When a carbon-for-nitrogen substitution in orthorhombic GaN [Cmc21] (biaxial ε_∥ = +1.5% on (11-20), doping level 1/16) is calculated with PBE, the cell parameter a is 3.194 Å, the b lattice parameter is 5.656 Å, the unit-cell parameter c is 5.320 Å, the average of the 4 shortest interatomic distances from the doping site is 1.981 Å and the ΔV_atom/V_atom is 0.072 %.

When the B2 MgY (110) surface [Pm-3m] (film 10.8 angstroms in thickness) is calculated with LDA, the electronic DOS in a window of about ±0.2 eV centered on the Fermi energy is 1.193 states/eV per atom.

When the tetragonal Bi2O2Te (101) surface [I4/mmm] (film 11.3 angstroms in thickness) is calculated with PBEsol, the average nearest-neighbor distance is 2.412 Å, the distance between the top and bottom atomic planes of the slab is 9.706 Å and the minimum atomic pair distance r_min is 2.170 Å.

We ran TPSS on a two-dimensional (2D) nanosheet of trigonal ordered InSe0.5S0.5 [P3m1] (thickness of 2 layers) and found that its conduction band minimum below the vacuum level is 4.46 eV.

When a two-dimensional (2D) nanosheet of tetragonal ZnSn3O4 [I4mm] (thickness of 2 layers) is calculated with PBE+D3(BJ) (remark: doubtful), the valence band maximum below the vacuum level is 5.07 eV.

We ran PBE+D3(BJ) on a two-dimensional (2D) nanosheet of monoclinic HfPtS4 [P2/m] (1 monolayer) (remark: doubtful: the cell's symmetry or starting geometry may have kept it from a lower structure) and found that its conduction-band effective mass is 0.38 m₀.

When the trigonal CaZrO3 (11-20) surface [P3m1] (film 7.1 angstroms in thickness) is calculated with PBEsol, the conduction band minimum below the vacuum level is 1.10 eV.

We ran LAK on an antimony-for-sulfur substitution in a sheet of MoS2 (dopant: Sb, 12.5%) (remark: doubtful) and found that its work function is 5.16 eV.

When the rhombohedral NaYS2 (11-20) surface [R-3m] (film 8.0 angstroms in thickness) is calculated with PBE, the specific surface energy is 0.77 J/m^2.

When the (101) surface of Gd2O2Se [I4/mmm] (7.3 Å film) is calculated with MACE-MPA-0 (machine-learned potential), the specific surface energy is 0.78 J/m^2.

When the zinc-blende GaP (110) surface (film 11.7 angstroms in thickness) is calculated with PBE, the average nearest-neighbor distance is 2.362 Å, the distance between the top and bottom atomic planes of the slab is 10.15 Å and the minimum atomic pair distance r_min is 2.343 Å.

When a sheet of SnGeS2Se2 [P2/m] (1 layer) is calculated with r2SCAN+D3(BJ), the conduction band minimum below the vacuum level is 5.61 eV.

When an antimony-for-silicon substitution (site 5 of 5) in tetragonal Si4C [I-4m2] (dopant: Sb, 12.5%) is calculated with rSCAN, the electronic DOS in a window of about ±0.4 eV centered on the Fermi energy is 0.186 states/eV per atom.

We ran LDA on Cs2CdCl3F [I4mm] and found that its conduction-band effective mass is 0.51 m₀.

We ran PET-OMat-S+D3(BJ) (machine-learned potential) on a two-dimensional (2D) nanosheet of ordered Al0.75Ga0.25Te and found that its E_form is -0.17 eV per atom.

When the (110) surface of rock-salt ScN [Fm-3m] (9.6 Å film) is calculated with PBEsol, the calculated lowest direct bandgap is 0.702 eV. As measured, bulk ScN (rock-salt, Fm-3m) has a smallest direct gap of 2.1 eV.

We ran PBE+D3(BJ) on a sheet of TaSeTe [R3m] (3 layers) (remark: doubtful) and found that its work function is 5.15 eV.

We ran PBEsol on the CsCl-type TiRu (110) surface (film 10.9 angstroms in thickness) and found that its electronic DOS in a window of about ±0.2 eV centered on the Fermi energy is 0.697 states/eV per atom.

When the (11-20) surface of w-BN [P63mc] (3.8 Å film) is calculated with WC, the valence band maximum below the vacuum level is 6.26 eV.

When the rhombohedral CoAuSi4 (11-20) surface [R-3m] (film 5.9 angstroms in thickness) is calculated with PBE, the specific surface energy is 1.06 J/m^2.

When purple plague (Al2Au) [Fm-3m] is calculated with PBEsol, the calculated VBM–CBM gap is 0.00 eV. As measured, it has a band gap of 0 eV (a metal, no gap).

When a neutral sulfur antisite on the tungsten site in trigonal WTaS3Se [P3m1] (24-atom cell, μ_i = μ_i(pure element)) is calculated with SevenNet-l3i5 (machine-learned potential) (remark: doubtful: it includes the strain energy of another functional's geometry), the formation energy is 5.43 eV.

We ran PBE on a carbon-for-nitrogen substitution in rhombohedral Sr2NCl [R-3m] (on 1 of 7 sublattice sites) and found that its substitution energy is 3.59 eV.

We ran LDA on a two-dimensional (2D) nanosheet of 1T-TaS2 [P-3m1] (thickness of 2 layers) and found that its cleavage energy E_cl is 0.31 J/m^2.

We ran AM05 on CaBi2 [Cmcm] (remark: doubtful) and found that its electronic DOS in a window of about ±0.2 eV centered on the Fermi energy is 0.392 states/eV per atom.

We ran PBE on a neutral native indium interstitial in rhombohedral ScIn3O6 [R3] (periodic cell with 30 atoms) and found that its calculated largest gap near E_F is 1.071 eV and its calculated energy gap between occupied and unoccupied states is 0.000 eV.

We ran PBE+D3(BJ) on a two-dimensional (2D) nanosheet of orthorhombic SnO [Pmn21] (thickness of 3 layers) and found that its valence band maximum below the vacuum level is 4.95 eV. In the lab, SnO (P4/nmm) shows an ionisation energy of 4.65 eV (film, p-type, measured in air, photoelectron spectroscopy in air).

When the monoclinic YNbO4 (001) surface [P2/c] (film 7.9 angstroms in thickness) is calculated with PW91, the conduction band minimum below the vacuum level is 3.55 eV.

When rhombohedral ordered PbS0.5Te0.5 [R-3m] is calculated with PBEsol, the E_form is -0.44 eV per atom.

When orthorhombic CaIrS2O [Cmcm] is calculated with PBE, the E_form is -1.09 eV per atom.

When rhombohedral Ti2CN [R-3m] is calculated with PBE (remark: doubtful: it includes the strain energy of another functional's geometry), the E_form is -1.35 eV per atom.

We ran PBE on tetragonal ordered K0.5Rb0.5LaSn2O6 [I4/mmm] (remark: doubtful: the cell and its end members may not have kept one structure) and found that its enthalpy of mixing ΔH_mix from the P4/mmm end members RbLaSn2O6 and KLaSn2O6 is 0.208 meV atom⁻¹.